Relaxed structures from a DFT study of interstitial H near the interface of SiO2 on the polar faces of Al0.25Ga0.75N

They can include metastable forms and reference structures, such as a clean host or a free molecule. Learned potentials proposed many of the starting structures, and made any amorphous part.

A periodic cell (Al20Ga59H7N75O73Si33, charge -1), relaxed in r2SCAN:
267
Lattice="11.4786 0 0 -0.4415 11.4701 0 0.8757 -0.6175 24.9292" pbc="T T T"
N 8.472 7.193 0.508
N 2.277 8.861 0.459
N 4.596 11.088 0.58
N 9.383 4.173 0.694
N 6.22 4.909 0.747
N 3.274 5.737 0.732
N 0.138 6.465 0.711
N 5.402 7.953 0.698
N 1.869 0.446 0.85
N 1.015 3.415 0.85
N 10.735 9.585 0.848
N 7.762 10.345 0.846
N 10.355 1.149 0.934
N 7.206 1.922 0.866
N 4.116 2.71 0.94
Ga 10.275 7.732 1.243
Ga 4.075 9.323 1.221
Ga 6.768 0.103 1.348
Ga 3.725 0.868 1.319
Ga 11.136 4.718 1.346
Ga 8.009 5.421 1.264
Ga 1.898 7.051 1.277
Ga 7.201 8.535 1.318
Al 1.034 10.096 1.281
Ga 8.995 2.408 1.414
Ga 2.771 3.989 1.427
Al 5.002 6.192 1.383
Al 9.464 10.873 1.442
Al 0.577 1.675 1.456
Ga 5.89 3.187 1.5
N 10.266 7.74 3.22
N 4.096 9.246 3.225
N 1.091 10.006 3.199
N 6.763 0.106 3.3
N 3.715 0.873 3.288
N 0.617 1.662 3.32
N 11.16 4.707 3.292
N 8.025 5.465 3.25
N 4.998 6.236 3.283
N 1.962 7.032 3.263
N 7.15 8.502 3.266
N 9.434 10.812 3.315
N 8.964 2.421 3.356
N 5.899 3.222 3.412
N 2.799 4.013 3.361
Ga 1.938 0.347 3.887
Ga 10.317 1.14 3.939
Ga 9.383 4.225 3.937
Al 6.31 4.992 3.929
Al 3.254 5.765 3.913
Ga 0.154 6.499 3.887
Ga 8.507 7.239 3.903
Al 5.415 8.006 3.875
Al 2.371 8.782 3.888
Ga 10.774 9.521 3.874
Ga 7.651 10.293 3.926
Ga 4.564 11.04 3.925
Ga 7.2 1.889 3.975
Ga 4.112 2.671 3.955
Ga 1.023 3.452 3.956
N 1.935 0.354 5.828
N 6.325 4.987 5.821
N 3.233 5.771 5.813
N 5.414 8.041 5.785
N 2.4 8.756 5.812
N 10.775 9.527 5.821
N 10.319 1.127 5.871
N 7.19 1.851 5.908
N 4.112 2.664 5.891
N 0.994 3.458 5.886
N 9.441 4.227 5.881
N 0.185 6.466 5.858
N 8.526 7.259 5.853
N 7.622 10.325 5.881
N 4.597 11.025 5.886
Al 1.93 6.998 6.43
Al 6.763 0.1 6.499
Ga 3.696 0.853 6.492
Ga 0.617 1.635 6.491
Ga 8.981 2.409 6.473
Ga 5.899 3.201 6.5
Ga 2.781 3.976 6.471
Al 11.183 4.711 6.468
Ga 8.08 5.477 6.531
Ga 5.011 6.26 6.516
Ga 10.303 7.758 6.479
Ga 7.18 8.519 6.508
Al 4.139 9.272 6.458
Ga 1.055 10.048 6.476
Ga 9.432 10.795 6.465
N 11.19 4.681 8.348
N 1.943 6.97 8.324
N 6.764 0.114 8.392
N 3.674 0.895 8.44
N 0.659 1.584 8.43
N 8.983 2.389 8.389
N 5.876 3.236 8.447
N 2.821 3.934 8.403
N 10.285 7.781 8.425
N 4.182 9.247 8.362
N 1.074 10.107 8.439
N 9.45 10.778 8.397
N 8.043 5.451 8.478
N 5.073 6.254 8.506
N 7.154 8.486 8.466
Ga 2.389 8.766 8.933
Ga 10.319 1.11 9.004
Ga 7.212 1.915 9.046
Al 4.128 2.682 8.952
Ga 9.422 4.173 9.037
Ga 0.136 6.478 8.959
Ga 7.67 10.289 9.02
Al 1.967 0.381 9.086
Ga 1.04 3.4 9.051
Ga 3.288 5.7 9.06
Ga 8.527 7.238 9.14
Al 5.435 8.028 9.146
Ga 10.786 9.548 9.107
Ga 4.56 11.054 9.053
Al 6.334 4.954 9.157
N 4.11 2.725 10.775
N 10.314 1.121 10.904
N 9.444 4.099 10.939
N 0.181 6.5 10.875
N 2.377 8.689 10.859
N 7.712 10.287 10.93
N 2.005 0.398 11.043
N 7.259 1.912 10.994
N 1.009 3.315 10.986
N 4.531 11.032 11.033
N 6.342 4.923 11.113
N 3.24 5.737 11.054
N 8.554 7.221 11.086
N 5.367 8.113 11.094
N 10.841 9.581 11.102
Al 1.899 6.958 11.239
Ga 6.802 0.103 11.531
Ga 11.209 4.675 11.514
Ga 3.828 1.026 11.586
Al 0.559 1.554 11.607
Al 9.026 2.369 11.583
Ga 5.822 3.077 11.612
Ga 1.199 10.049 11.604
Ga 9.441 10.834 11.588
Ga 2.776 3.889 11.659
Ga 8.183 5.384 11.744
Ga 7.226 8.531 11.701
Al 3.963 9.333 11.671
Ga 5.042 6.262 11.8
Ga 10.352 7.735 11.779
O 5.019 1.943 13.049
O 2.694 9.672 13.131
O 11.696 1.006 13.229
H 2.853 3.699 13.157
O 11.384 5.17 13.23
O 6.936 -0.106 13.296
O 9.27 2.112 13.273
H 10.558 7.857 13.292
O 8.733 5.074 13.442
O 7.568 8.893 13.459
O 5.391 6.473 13.57
O 9.095 11.016 13.69
Si 10.266 1.078 13.999
Si 7.516 10.384 14.041
Si 10.144 5.107 14.246
O 3.304 7.57 14.62
Si 5.088 2.238 14.694
H 1.602 4.481 14.697
Si 3.059 9.156 14.693
O 6.29 3.374 14.797
Si 4.448 6.396 14.901
O 4.457 9.931 14.877
O 3.785 4.978 14.988
O 3.607 2.556 15.211
O 10.116 6.445 15.202
O 10.391 3.882 15.257
O 5.582 0.949 15.546
O 10.48 1.326 15.565
Si 2.555 3.815 15.588
O 6.956 10.462 15.567
Si 5.385 10.857 15.83
O 7.755 5.554 15.891
O 1.968 9.431 15.858
O 1.234 2.701 16.071
Si 11.136 2.744 16.146
Si 7.048 4.067 16.065
Si 8.964 6.604 16.303
O 5.225 6.766 16.334
O 8.7 8.217 16.526
O 8.075 3.006 16.718
O 11.004 9.569 16.674
O 2.746 4.349 17.123
O 5.892 4.338 17.168
Si 1.046 9.286 17.197
O 4.893 10.457 17.312
Si 9.542 9.337 17.358
O 8.706 10.709 17.624
O 10.525 2.939 17.66
Si 5.604 5.862 17.653
O 9.465 6.123 17.772
O 1.122 7.829 17.958
Si 8.964 2.926 18.08
O 1.527 10.423 18.274
O 6.93 6.319 18.523
Si 3.133 4.694 18.599
O 4.367 5.764 18.685
Si 8.491 -0.034 18.94
O 8.674 1.552 18.866
Si 8.408 5.752 18.945
O 9.922 8.873 18.872
Si 4.967 10.865 18.87
O 4.581 0.773 19.08
O 8.496 4.134 19.082
O 6.951 -0.349 19.162
O 1.87 5.491 19.238
O 3.546 3.342 19.396
Si 1.381 7.014 19.367
Si 1.765 -0.389 19.753
O 4.465 9.606 19.777
O 2.163 1.175 19.858
Si 3.663 1.83 19.912
O 2.523 7.843 20.143
Si 10.013 9.825 20.193
O 11.283 10.814 20.204
O 8.884 6.46 20.321
O 11.539 6.86 20.312
O 8.753 10.813 20.265
Si 3.283 9.111 20.765
O 2.254 10.356 20.863
Si 10.156 7.113 21.079
O 10.03 8.71 21.347
O 4.365 1.956 21.378
O 5.746 -0.237 22.056
O 3.661 8.688 22.298
Si 5.213 1.204 22.517
O 10.088 6.462 22.599
O 5.32 4.192 23.249
O 6.148 8.664 23.177
O 6.423 1.953 23.317
O 11.469 4.283 23.298
O 1.534 7.343 23.261
O 10.166 1.93 23.394
O 8.76 4.119 23.392
O 2.733 4.732 23.354
O 7.381 6.27 23.412
O 1.512 0.905 23.494
Ga 5.984 10.411 23.503
O 8.177 -0.542 23.568
O 4.673 6.625 23.552
O 8.716 8.343 23.585
Si 2.68 8.409 23.572
O 10.312 10.365 23.619
O 4.082 0.727 23.664
Ga 6.997 3.722 23.717
Ga 1.165 5.599 23.679
Si 8.937 6.758 23.698
O 1.981 9.892 23.68
Si 10.189 3.476 23.804
Si 6.137 7.261 23.849
Ga 11.253 0.607 23.881
Si 4.185 5.097 23.859
Si 2.699 -0.017 24.011
Si 8.838 9.875 24
H 8.052 1.276 24.769
H 1.917 2.789 24.753
H 11.553 9.056 24.756
H 5.078 2.124 24.853

A periodic cell (Al20Ga59H7N75O73Si33, charge -1), relaxed in r2SCAN:
267
Lattice="11.4786 0 0 -0.4415 11.4701 0 0.8757 -0.6175 24.9292" pbc="T T T"
N 8.506 7.186 0.436
N 2.296 8.861 0.466
N 4.619 11.072 0.581
N 9.402 4.173 0.675
N 3.289 5.737 0.719
N 0.163 6.467 0.694
N 5.423 7.941 0.679
N 1.024 3.414 0.841
N 6.24 4.915 0.751
N 10.75 9.582 0.833
N 7.787 10.324 0.809
N 1.872 0.435 0.862
N 10.367 1.149 0.916
N 7.222 1.916 0.862
N 4.119 2.718 0.961
Ga 8.033 5.431 1.238
Ga 10.287 7.73 1.215
Ga 4.095 9.311 1.222
Ga 6.797 0.091 1.331
Ga 3.735 0.864 1.306
Ga 11.148 4.722 1.333
Ga 1.915 7.051 1.275
Ga 7.228 8.517 1.278
Al 1.041 10.09 1.287
Ga 9.007 2.41 1.396
Ga 2.772 3.997 1.43
Al 5.012 6.19 1.379
Al 9.477 10.869 1.424
Al 0.585 1.675 1.451
Ga 5.903 3.183 1.493
N 8.018 5.47 3.226
N 10.257 7.741 3.194
N 7.144 8.497 3.229
N 4.088 9.242 3.215
N 1.081 10.005 3.2
N 6.757 0.099 3.279
N 3.705 0.871 3.277
N 0.609 1.667 3.312
N 8.956 2.424 3.335
N 11.151 4.713 3.275
N 4.983 6.237 3.275
N 1.952 7.035 3.254
N 9.426 10.812 3.295
N 5.888 3.223 3.402
N 2.783 4.022 3.358
Ga 1.927 0.35 3.882
Ga 10.306 1.142 3.92
Ga 7.189 1.886 3.949
Ga 4.096 2.674 3.936
Ga 1.006 3.458 3.947
Ga 9.372 4.23 3.917
Al 6.3 4.994 3.91
Al 3.236 5.771 3.914
Ga 0.142 6.504 3.875
Ga 8.498 7.242 3.88
Al 5.409 8.008 3.859
Al 2.36 8.782 3.884
Ga 10.761 9.518 3.864
Ga 7.64 10.285 3.902
Ga 4.554 11.039 3.909
N 1.899 0.362 5.825
N 10.288 1.132 5.847
N 6.29 4.991 5.799
N 3.186 5.781 5.812
N 0.154 6.474 5.844
N 8.496 7.267 5.825
N 5.387 8.051 5.766
N 2.371 8.76 5.806
N 10.744 9.526 5.811
N 7.153 1.849 5.876
N 4.069 2.671 5.868
N 0.954 3.469 5.873
N 9.41 4.234 5.86
N 7.586 10.321 5.852
N 4.563 11.025 5.87
Ga 8.94 2.41 6.437
Al 1.885 7.013 6.439
Ga 9.392 10.801 6.432
Al 6.729 0.1 6.471
Ga 3.666 0.861 6.473
Ga 0.576 1.651 6.478
Ga 5.856 3.196 6.464
Ga 2.737 3.978 6.462
Al 11.147 4.725 6.458
Ga 8.045 5.49 6.502
Ga 4.971 6.27 6.485
Ga 10.268 7.753 6.471
Ga 7.153 8.518 6.497
Al 4.107 9.273 6.451
Ga 1.024 10.05 6.468
N 8.915 2.388 8.345
N 11.132 4.707 8.338
N 1.87 7.005 8.345
N 6.711 0.117 8.358
N 3.629 0.908 8.417
N 0.596 1.617 8.421
N 5.803 3.225 8.405
N 2.746 3.938 8.397
N 7.983 5.468 8.439
N 10.228 7.769 8.411
N 4.136 9.247 8.361
N 1.027 10.116 8.434
N 9.378 10.791 8.351
N 5 6.269 8.457
N 7.112 8.482 8.457
Al 4.058 2.694 8.947
Al 1.915 0.412 9.031
Ga 10.249 1.116 8.971
Ga 7.147 1.916 9.012
Ga 9.351 4.173 8.98
Ga 3.214 5.713 9.022
Ga 0.065 6.489 9.012
Ga 2.352 8.792 8.961
Ga 7.608 10.295 8.995
Ga 4.516 11.06 9.035
Ga 0.955 3.438 9.07
Al 6.255 4.956 9.062
Al 5.393 8.024 9.134
Ga 10.692 9.546 9.065
Ga 8.487 7.239 9.162
N 4 2.735 10.785
N 10.223 1.145 10.867
N 9.32 4.079 10.856
N 0.138 6.471 10.938
N 7.631 10.293 10.904
N 1.938 0.437 10.976
N 7.159 1.911 10.968
N 0.883 3.37 11.036
N 6.197 4.909 10.954
N 3.135 5.753 10.985
N 2.321 8.76 10.955
N 10.717 9.613 10.989
N 4.487 11.029 10.99
N 8.481 7.18 11.12
N 5.33 8.078 11.092
Al 1.835 7.002 11.226
Ga 0.992 10.095 11.328
Ga 6.731 0.103 11.528
Al 0.478 1.575 11.539
Al 8.921 2.383 11.538
Ga 5.739 3.097 11.543
Ga 9.377 10.831 11.51
Ga 3.759 0.996 11.561
Ga 11.011 4.688 11.587
Ga 8.013 5.332 11.62
Ga 2.68 3.925 11.654
Ga 4.935 6.214 11.672
Ga 7.197 8.532 11.69
Al 3.989 9.342 11.729
Ga 10.228 7.373 12.115
O 4.846 1.789 13.026
O 10.26 5.607 13.004
O 11.698 1.036 13.167
O 9.243 2.145 13.218
H 2.707 3.814 13.176
O 6.947 -0.049 13.299
O 7.921 4.727 13.301
H 10.662 8.295 13.271
O 7.516 8.949 13.444
O 3.344 9.606 13.356
O 4.937 5.916 13.453
O 9.111 11.057 13.662
Si 10.264 1.121 13.907
Si 7.544 10.442 14.025
Si 9.118 5.055 14.382
Si 5.002 1.764 14.67
O 3.189 7.402 14.745
O 10.43 4.146 14.907
Si 4.202 6.13 14.856
O 9.097 6.63 14.913
Si 3.391 8.998 14.866
O 6.333 2.605 15.014
O 3.16 4.935 15.18
O 5.113 0.309 15.336
O 3.649 2.377 15.304
O 10.535 1.529 15.436
O 4.872 9.227 15.464
O 7.118 10.582 15.59
O 1.177 3.141 15.697
O 8.142 4.507 15.696
Si 11.05 3.032 15.87
Si 2.719 3.557 15.882
H 11.304 7.422 15.852
O 2.277 9.55 15.932
Si 5.54 10.592 16.004
O 5.295 6.331 16.053
Si 9.867 7.297 16.134
Si 7.146 3.383 16.176
O 9.241 8.791 16.428
O 11.406 10.162 16.878
O 8.011 2.372 17.126
O 6.039 4.067 17.155
Si 1.387 9.559 17.289
O 10.589 3.154 17.422
Si 5.818 5.646 17.43
Si 9.911 9.847 17.442
O 2.949 3.776 17.452
O 9.729 6.419 17.5
O 5.326 10.634 17.582
O 9.403 -0.363 17.825
O 1.305 8.076 18.006
O 7.136 6.328 18.108
Si 9.155 2.935 18.15
O 1.981 10.599 18.406
O 4.601 5.705 18.496
Si 8.65 5.939 18.594
Si 3.353 4.694 18.701
O 8.728 4.339 18.836
O 10.181 9.134 18.878
Si 5.724 -0.375 19.115
O 2.121 5.68 19.067
Si 8.804 0.25 19.234
O 4.808 0.969 19.257
O 9.244 1.802 19.306
Si 1.591 7.179 19.354
O 7.233 0.055 19.458
O 3.766 3.57 19.786
Si 2.049 -0.233 19.858
O 2.358 1.351 19.945
O 4.749 9.779 19.947
O 9.06 6.653 20.012
Si 3.854 1.993 20.099
O 2.723 8.014 20.16
O 11.735 6.887 20.257
Si 10.287 9.936 20.283
O 11.568 10.914 20.271
O 9.027 10.91 20.476
Si 3.506 9.253 20.85
Si 10.292 7.149 20.944
O 2.524 10.536 20.992
O 10.292 8.728 21.333
O 4.458 2.028 21.591
O 5.837 -0.203 22.116
O 10.058 6.426 22.421
O 3.77 8.753 22.385
Si 5.3 1.2 22.656
O 5.367 4.195 23.249
O 1.614 7.33 23.223
O 6.24 8.646 23.158
O 11.489 4.322 23.284
O 2.772 4.709 23.333
O 10.22 1.95 23.361
O 8.795 4.135 23.378
O 7.414 6.269 23.375
O 1.562 0.909 23.489
O 6.494 1.953 23.461
O 4.702 6.62 23.532
O 8.818 8.342 23.502
Ga 6.035 10.374 23.538
O 8.22 -0.549 23.56
Si 8.984 6.748 23.597
Si 2.722 8.416 23.59
O 10.358 10.382 23.592
O 4.145 0.661 23.746
Ga 7.04 3.751 23.744
Ga 1.221 5.597 23.671
O 1.975 9.877 23.689
Si 10.223 3.49 23.788
Si 4.218 5.09 23.847
Si 6.171 7.245 23.832
Ga 11.292 0.622 23.866
Si 2.721 -0.038 24.026
Si 8.889 9.866 23.963
H 1.934 2.784 24.745
H 11.578 9.065 24.742
H 8.046 1.28 24.766
H 5.087 2.155 24.879

A periodic cell (Al20Ga59H7N75O73Si33, charge +1), relaxed in r2SCAN:
267
Lattice="11.4786 0 0 -0.4415 11.4701 0 0.8757 -0.6175 24.9292" pbc="T T T"
N 8.495 7.166 0.497
N 2.297 8.828 0.455
N 4.625 11.052 0.593
N 9.405 4.146 0.695
N 3.295 5.706 0.732
N 0.161 6.435 0.719
N 5.422 7.922 0.695
N 6.242 4.883 0.757
N 7.787 10.313 0.848
N 1.88 0.404 0.874
N 10.375 1.121 0.939
N 7.227 1.893 0.876
N 1.034 3.384 0.86
N 10.756 9.555 0.854
N 4.135 2.687 0.961
Ga 10.294 7.704 1.241
Ga 4.094 9.29 1.222
Ga 3.746 0.838 1.314
Ga 8.032 5.396 1.262
Ga 1.922 7.022 1.278
Ga 7.221 8.505 1.314
Al 1.053 10.056 1.292
Ga 6.795 0.073 1.355
Ga 9.015 2.382 1.415
Ga 2.787 3.964 1.437
Ga 11.155 4.689 1.351
Al 5.021 6.164 1.385
Al 9.486 10.845 1.446
Al 0.595 1.646 1.466
Ga 5.912 3.159 1.508
N 10.279 7.716 3.224
N 4.11 9.22 3.23
N 1.105 9.978 3.212
N 6.78 0.081 3.309
N 3.73 0.848 3.292
N 0.63 1.639 3.332
N 11.174 4.685 3.299
N 8.04 5.444 3.254
N 5.011 6.213 3.288
N 1.976 7.008 3.268
N 7.164 8.479 3.266
N 9.448 10.789 3.321
N 8.979 2.4 3.361
N 5.914 3.199 3.422
N 2.811 3.992 3.373
Ga 1.954 0.323 3.882
Ga 10.329 1.118 3.937
Ga 4.126 2.647 3.949
Ga 9.396 4.205 3.933
Al 6.324 4.971 3.926
Al 3.266 5.744 3.915
Ga 0.168 6.478 3.882
Ga 8.52 7.218 3.899
Al 5.429 7.984 3.87
Al 2.387 8.756 3.89
Ga 10.786 9.496 3.871
Ga 7.666 10.268 3.923
Ga 4.578 11.015 3.921
Ga 7.214 1.867 3.973
Ga 1.035 3.43 3.954
N 1.944 0.338 5.833
N 6.331 4.971 5.827
N 3.238 5.756 5.823
N 5.423 8.025 5.787
N 2.411 8.736 5.824
N 10.781 9.509 5.826
N 10.325 1.109 5.877
N 7.198 1.835 5.913
N 4.121 2.646 5.894
N 1 3.442 5.891
N 9.448 4.212 5.887
N 0.192 6.45 5.866
N 8.531 7.244 5.86
N 7.63 10.306 5.887
N 4.606 11.006 5.894
Al 1.933 6.981 6.43
Al 6.772 0.085 6.488
Ga 3.707 0.837 6.48
Ga 0.623 1.619 6.475
Ga 8.987 2.394 6.46
Ga 5.904 3.182 6.489
Ga 2.789 3.956 6.455
Al 11.19 4.696 6.46
Ga 8.085 5.462 6.519
Ga 5.018 6.247 6.502
Ga 10.31 7.74 6.465
Ga 7.183 8.504 6.5
Al 4.15 9.254 6.454
Ga 1.063 10.03 6.457
Ga 9.438 10.779 6.455
N 1.937 6.961 8.345
N 6.771 0.106 8.392
N 3.68 0.883 8.443
N 0.658 1.576 8.426
N 8.986 2.383 8.387
N 2.821 3.917 8.396
N 11.193 4.67 8.354
N 10.285 7.77 8.428
N 4.191 9.231 8.375
N 1.075 10.095 8.433
N 9.449 10.768 8.402
N 5.874 3.223 8.451
N 8.041 5.445 8.482
N 5.07 6.248 8.505
N 7.144 8.479 8.477
Al 4.126 2.672 8.942
Ga 0.128 6.464 8.946
Ga 2.394 8.766 8.916
Ga 10.32 1.105 8.98
Ga 7.216 1.908 9.028
Ga 1.047 3.387 9.031
Ga 9.422 4.164 9.012
Ga 3.289 5.679 9.029
Ga 7.666 10.281 9.006
Ga 4.57 11.043 9.029
Al 1.966 0.37 9.051
Al 6.322 4.948 9.129
Ga 8.519 7.239 9.107
Ga 10.79 9.539 9.073
Al 5.433 8.008 9.156
N 4.093 2.725 10.784
N 10.313 1.123 10.896
N 9.44 4.11 10.932
N 0.17 6.494 10.897
N 2.378 8.695 10.858
N 7.704 10.288 10.932
N 1.997 0.39 11.009
N 7.269 1.916 10.99
N 1.007 3.31 10.985
N 3.219 5.72 11.023
N 4.543 11.024 11.025
N 6.314 4.928 11.097
N 8.546 7.237 11.073
N 10.839 9.573 11.102
Al 1.905 6.961 11.164
N 5.36 8.08 11.165
Ga 6.8 0.113 11.525
Ga 3.811 0.999 11.51
Ga 11.213 4.665 11.486
Ga 9.441 10.836 11.529
Al 0.566 1.544 11.573
Al 9.032 2.374 11.561
Ga 5.825 3.076 11.579
Ga 8.148 5.393 11.634
Ga 1.199 10.054 11.582
Ga 2.764 3.891 11.657
Ga 10.339 7.746 11.697
Ga 7.227 8.548 11.706
Al 3.959 9.339 11.666
Ga 4.983 6.215 11.808
O 5.071 1.967 13.038
O 2.679 9.748 13.118
O 11.735 0.986 13.205
H 2.796 3.793 13.178
H 10.544 7.901 13.25
O 6.948 -0.075 13.299
O 9.357 2.209 13.268
O 11.328 5.077 13.265
O 8.619 5.194 13.39
O 7.606 8.925 13.475
O 5.003 6.039 13.64
O 9.094 11.085 13.769
Si 10.315 1.119 13.971
Si 10.011 5.077 14.139
Si 7.521 10.426 14.057
H 10.149 7.358 14.518
Si 5.188 2.249 14.648
O 3.262 7.684 14.624
Si 3.009 9.271 14.686
O 6.366 3.393 14.795
O 4.41 10.016 14.916
Si 4.142 6.354 14.966
O 3.713 2.697 15.147
O 10.014 6.568 15.112
O 3.001 5.223 15.246
O 10.148 4.085 15.369
O 10.62 1.504 15.512
O 5.601 0.999 15.571
O 6.929 10.472 15.576
O 1.146 3.268 15.725
Si 2.699 3.746 15.839
O 1.884 9.538 15.82
O 7.739 5.566 15.869
Si 5.375 10.9 15.868
Si 11.077 2.964 16.082
Si 7.095 4.038 16.092
O 5.044 6.579 16.341
Si 8.836 6.665 16.347
O 8.634 8.268 16.503
O 10.915 9.618 16.63
O 8.136 3.004 16.765
O 5.92 4.27 17.177
Si 0.973 9.384 17.17
O 3.015 3.781 17.399
Si 9.476 9.402 17.366
O 4.878 10.548 17.355
O 10.621 3.046 17.64
O 8.618 10.748 17.637
Si 5.573 5.772 17.681
O 9.464 6.151 17.728
O 1.066 7.921 17.908
Si 9.056 2.95 18.117
O 1.421 10.534 18.235
O 6.937 6.297 18.458
Si 3.134 4.603 18.766
O 4.389 5.642 18.756
Si 5.356 -0.467 18.91
O 8.863 1.575 18.91
Si 8.426 5.772 18.945
O 9.868 8.895 18.851
Si 8.459 0.022 18.982
O 1.821 5.529 18.953
O 4.477 0.887 19.106
O 8.563 4.164 19.088
O 6.887 -0.085 19.166
Si 1.381 7.052 19.277
Si 1.676 -0.378 19.768
O 3.386 3.427 19.826
O 4.433 9.721 19.794
O 2.097 1.168 19.972
O 2.604 7.798 20.012
Si 3.582 1.845 20.088
Si 9.952 9.828 20.197
O 11.171 10.875 20.163
O 8.908 6.51 20.282
O 11.571 6.864 20.262
O 8.64 10.749 20.28
Si 3.259 9.094 20.728
O 2.122 10.243 20.813
Si 10.199 7.113 21.073
O 10.072 8.707 21.329
O 4.349 1.878 21.502
O 5.792 -0.271 22.085
O 3.64 8.646 22.244
Si 5.256 1.145 22.6
O 10.101 6.439 22.566
O 5.352 4.167 23.245
O 1.552 7.303 23.247
O 6.153 8.625 23.161
O 11.484 4.27 23.291
O 6.457 1.921 23.372
O 10.204 1.905 23.388
O 8.785 4.095 23.389
O 2.757 4.69 23.351
O 7.402 6.244 23.403
O 1.555 0.871 23.501
O 4.683 6.595 23.546
Ga 6.024 10.363 23.53
O 8.211 -0.575 23.569
O 8.747 8.318 23.568
Si 2.698 8.369 23.56
O 10.346 10.34 23.617
O 4.137 0.644 23.741
Ga 7.024 3.703 23.737
Ga 1.196 5.561 23.694
Si 8.958 6.731 23.688
O 2.01 9.855 23.675
Si 10.214 3.45 23.805
Si 6.152 7.226 23.845
Ga 11.288 0.583 23.888
Si 4.208 5.062 23.858
Si 2.723 -0.064 24.042
Si 8.874 9.847 24.004
H 8.067 1.248 24.779
H 1.94 2.757 24.763
H 11.576 9.031 24.762
H 5.1 2.115 24.877
